Simulation summary

| formula | case | theory | remark | quadrupole coupling C_Q of ¹⁷O [MHz] |
|---|---|---|---|---|
| a-InGaZnO4 at a low density of 4.75 g/cm³ | O atom (bonded to 1 Ga and 2 Zn at 1.83 to 1.99 Å), defect-free, melt-quenched sample 8 | LAK on r²SCAN geometries | such values missed their lab check; a learned potential made the glass; the sign means little, as η is near 1 | 4.71 |